Computed values

surface-fluorinated (1̄11)-oriented monoclinic HfO₂ (fluorine areal density 18.3 nm⁻²), surface F atom (bonded to 3 Hf; 1.4 Å below the surface's top heavy atom; one of 3 alike) | r2SCAN ΔSCF on r2SCAN+rVV10 geometries (remark: its lab check passed, but had no case like this; the surface is metastable, as it has a lower form) | F 1s core-electron binding energy (CEBE) relative to vacuum after calibration to a single measured line: 693.89 eV
alpha-PbO₂-type polymorph of TiO₂ with 2 magnesium and 4 tantalum co-substituted for titanium in every 12 formula units, lowest arrangement found, stress-free | LDA (remark: the same calculation in r2SCAN+rVV10 missed its lab check; these methods wrongly put other TiO2 phases below rutile; the α-PbO2-type cell's phonons weren't tested) | relative phase energy E − E(rutile): -22.4 meV per formula unit
180° DW on (112̄0) in wurtzite-type ZnS, the armchair inversion boundary, at +2% biaxial strain across the polar axis | LDA on r2SCAN+rVV10 geometries (remark: not checked against measurements) | EDW: 176.4 mJ/m² | activation energy per unit area for moving the entire domain wall one step: 131.1 mJ/m²
gaseous GeBr4, name: germanium tetrabromide | CCSD(T)//ωB97X-D3(BJ) (remark: not checked against measurements) | adiabatic ionisation energy: 10.36 eV | vertical electron affinity EA_v: 1.19 eV | adiabatic electron affinity EA_ad: 2.15 eV | vertical detachment energy of the anion: 3.28 eV
the gas-phase dissociative ionization e⁻ + Bi(OtBu)3 → Bi(OtBu)2 + OtBu⁺ (rearranged) + 2 e⁻ | ωB97M-V//ωB97X-D3(BJ) (remark: not checked against measurements) | thermochemical threshold at 0 K: 8.66 eV
reaction SiBr₃I(g) + e⁻ → SiBr₂I⁺(g) + Br⁻(g) + e⁻ | CCSD(T)//ωB97X-D3(BJ) (remark: not checked against measurements) | thermochemical threshold at 0 K: 7.85 eV
an adlayer of CO on Ru/Si-terminated CsCl-type RuSi(110), 0.97 nm² cell | optB88-vdW//rev-vdW-DF2 (remark: not checked against measurements) | coverage-averaged adsorption energy at 1.0/nm², per adsorbate, negative when stable: -1.72 eV | coverage-averaged adsorption energy at 4.1/nm², per adsorbate, negative when stable: -1.67 eV | coverage-averaged adsorption energy at 6.2/nm², per adsorbate, negative when stable: -1.60 eV | coverage-averaged adsorption energy at 8.2/nm², per adsorbate, negative when stable: -1.52 eV | coverage-averaged adsorption energy at 9.3/nm², per adsorbate, negative when stable: -1.37 eV | coverage-averaged adsorption energy at 10.3/nm², per adsorbate, negative when stable: -1.23 eV
GaF₃(011̄2) surface with one added formula unit of GaF₃, reaction Ga* + 3 F* + SiCl4(g) → GaF2Cl(g) + SiFCl3(g) at the added Ga atom (originally bonded to 6 F), 2.01 nm² cell | rev-vdW-DF2//r2SCAN+rVV10 (remark: r2SCAN+rVV10 missed its lab check on which materials etch) | overall energy of reaction per atom etched: 1.28 eV
Mo(110) (bare) versus SiOCH, represented by methylated amorphous SiO₂ with 2.8 Si–CH₃ and 1.4 OH per nm², initial uptake of bis(ethylcyclopentadienyl)ruthenium with no inhibitor, precursor at 10 Pa | transition-state theory on r2SCAN+rVV10 (no better than guessing on published processes) (remark: this method missed its lab check on sticking probabilities; first steps on ideal surfaces, not a film's selectivity; one patch of a glass that a learned potential made; the limits are for a further step that takes 1 s or no time; the slab may have a lower form; this approach missed its lab check on selectivity; uptake on Mo(110) may be too high; uptake on SiOCH may be too high) | lower bound on the orders of magnitude by which uptake is faster on Mo(110) than on SiOCH at 150 °C: 18.8 | upper bound on log10 of the uptake-rate ratio, Mo(110) to SiOCH, at 150 °C: 22.8
reaction Rh(hfac)(CO)2* → Rh(hfac)(CO)* + CO* on Rh(111), hfac: hexafluoroacetylacetonate | harmonic transition-state theory on rev-vdW-DF2 (remark: this method missed its lab check on barriers) | log10 k_fwd (s⁻¹) at 200 °C: 9.3 | log10 k_fwd (s⁻¹) at 300 °C: 10.0 | log10 k_fwd (s⁻¹) at 400 °C: 10.6 | log10 of the reverse rate constant in s⁻¹ at 300 °C, per site at unit coverages: 10.4 | log₁₀ of the surface reaction probability per collision from the gas phase at 300 °C: 0.0
gas-phase proton-transfer reaction MoOCl₃ + HI → MoOCl₂I + HCl | ωB97M-V//ωB97X-D3(BJ) (remark: this method missed its lab check on transition metals' reaction enthalpies) | 298 K reaction enthalpy: -7.7 kJ/mol | Gibbs free energy of the products relative to the reactants at 100 °C and 1 bar: -5.6 kJ/mol | Gibbs free energy of the products relative to the reactants at 200 °C and 1 bar: -5.0 kJ/mol | Gibbs free energy of the products relative to the reactants at 300 °C and 1 bar: -4.4 kJ/mol | Gibbs free energy of the products relative to the reactants at 400 °C and 1 bar: -3.9 kJ/mol
amorphous Al₂O₃ with 7.2 OH/nm², reaction OctSH → C8H17S* + H* (by S-H scission; OctSH = 1-octanethiol), 2.22 nm² cell, gas at 10 Pa | transition-state theory on ωB97M-V//r2SCAN+rVV10 (remark: r2SCAN+rVV10 missed its lab check on sticking probabilities; one patch of a glass that a learned potential made; the slab has a lower form; with estimated vibrations) | log10 of the rate constant from the adsorbed state in s⁻¹ at 250 °C: 4.7
clean (110) surface of tungsten, (cyclopentadienyl)tris(dimethylamido)hafnium adsorbed on a full inhibitor layer of isopropanol (bound by iPrOH → C3H7O* + ½ H2; 4.0 per nm²), less one molecule per cell,, 1.48 nm² cell | transition-state theory on r2SCAN+rVV10 (remark: not checked against measurements; with estimated vibrations) | Arrhenius desorption activation energy of the intact molecule at 250 °C: 0.64 eV | log10 of the desorption prefactor of the molecularly adsorbed species in s⁻¹ at 250 °C: 19.1 | log10 of the molecular desorption rate constant in s⁻¹ at 150 °C: 11.4 | log10 of the molecular desorption rate constant in s⁻¹ at 250 °C: 12.9
*MoOCl₄ → *MoOCl₃ + *Cl over Mo(321) | rev-vdW-DF2 (remark: it probably has a faster way to split; further bonds break past the saddle) | stretched Mo-Cl bond length in the TS geometry (bond breaking): 2.98 angstrom | magnitude of the TS imaginary frequency with the slab atoms held fixed: 76 cm⁻¹ | net Bader charge on the adsorbate in the activated complex: -2.22 e | ZPE difference between transition state and initial state: -0.01 eV
amorphous In-Ga-Zn oxide (In:Ga:Zn = 3:1:1), O atom (bonded to 2 In and 1 Ga; 3.29 Å from the defect) at interstitial H (charge +1; as a hydroxyl; nearest metals In at 2.6 Å, In at 2.7 Å, In at 2.8 Å, Ga at 2.8 Å and In at 3.0 Å) | HSE06 on r2SCAN geometries (remark: such values missed their lab check; a learned potential made the glass) | ¹⁷O QCC (C_Q): 6.25 MHz
gas-phase dissociative ionization e⁻ + AlCpCl2 → AlCpCl + Cl⁺ + 2 e⁻ | B2GP-PLYP-D3(BJ)//ωB97X-D3(BJ) (remark: not checked against measurements) | thermochemical threshold at 0 K: 17.68 eV